Calculated properties

At the rev-vdW-DF2 on r²SCAN+rVV10 geometries level, one HF molecule in porous OSG low-k dielectric (SiCOH) with Si:CH3 = 3:2 (represented by Si27C18O45H54) (remark: not checked against measurements; the glass is a bond-switching model) shows a solution energy at the lowest site (from the free gas, negative if bound, median over 5 cells) of -0.48 eV. At the PBE0-D3(BJ) on r²SCAN+rVV10 geometries level, one HCl molecule in amorphous sp²-bonded BN (remark: not checked against measurements; the glass is a bond-switching model; for the intact gas, which may also react with the glass) shows a solution energy at the lowest site (from the free gas, negative if bound, median over 5 cells) of -0.37 eV. At the PBE0-D3(BJ) on r²SCAN+rVV10 geometries level, one He atom in PSG with a cation fraction P/(P + Si) of 1/9 (model Si32P4O74) (remark: not checked against measurements; the glass is a bond-switching model) shows a solution energy at the lowest site (from the free gas, negative if bound, median over 5 cells) of -0.05 eV. At the r²SCAN+rVV10 level, one He atom in H-free a-SiO_xC_y with 9 at.% C (cell composition Si42C10O64) (remark: not checked against measurements; the glass is a bond-switching model) shows a solution energy at the lowest site (from the free gas, negative if bound, median over 5 cells) of -0.04 eV and a solution energy at the lowest site with zero-point energy (from the free gas, negative if bound, median over 5 cells) of -0.02 eV. According to PBE0-D3(BJ) on r²SCAN+rVV10 geometries, one CO molecule in borophosphosilicate glass (Si28B6P4O75, B:P:Si = 3:2:14) (remark: not checked against measurements; the glass is a bond-switching model) has a solution energy at the lowest site (from the free gas, negative if bound, median over 5 cells) of -0.27 eV. At the r²SCAN+rVV10 level, one Xe atom in low-density non-crystalline SiO2 (remark: not checked against measurements; the glass is a bond-switching model) shows a solution energy at the lowest site (from the free gas, negative if bound, median over 5 cells) of -0.35 eV and a solution energy at the lowest site with zero-point energy (from the free gas, negative if bound, median over 5 cells) of -0.34 eV. According to r²SCAN on r²SCAN+rVV10 geometries, one N2 molecule in a-SiCN:H with 21 at.% H (modeled as Si46N32C26H28) (remark: not checked against measurements; the glass is a bond-switching model; for the intact gas, which may also react with the glass; in some cells counted from a lower form of the glass) has a solution energy at the lowest site (from the free gas, negative if bound, median over 5 cells) of 0.03 eV. According to rev-vdW-DF2 on r²SCAN+rVV10 geometries, one HF molecule in Si30C10O55H30 model of organosilicate glass (SiCOH) with a methyl-to-silicon ratio of 1:3 (remark: not checked against measurements; the glass is a bond-switching model) has a solution energy at the lowest site (from the free gas, negative if bound, median over 5 cells) of -0.50 eV. At the r²SCAN on r²SCAN+rVV10 geometries level, one H2 molecule in amorphous SiBCN with 8% H (modelled as Si28B24N54C8H10) (remark: not checked against measurements; the glass is a bond-switching model; for the intact gas, which may also react with the glass) shows a solution energy at the lowest site (from the free gas, negative if bound, median over 5 cells) of -0.06 eV. At the r²SCAN+rVV10 level, one He atom in non-crystalline InGaZnO4 (remark: not checked against measurements; a learned potential made the glass) shows a solution energy at the lowest site (from the free gas, negative if bound, median over 5 cells) of 0.24 eV and a solution energy at the lowest site with zero-point energy (from the free gas, negative if bound, median over 5 cells) of 0.29 eV. According to PBE0-D3(BJ) on r²SCAN+rVV10 geometries, one He atom in amorphous AlN (remark: not checked against measurements; a learned potential made the glass) has a solution energy at the lowest site (from the free gas, negative if bound, median over 5 cells) of 0.50 eV. At the PBE0-D3(BJ) on r²SCAN+rVV10 geometries level, one He atom in non-crystalline GeS2 (remark: not checked against measurements; a learned potential made the glass) shows a solution energy at the lowest site (from the free gas, negative if bound, median over 5 cells) of -0.04 eV.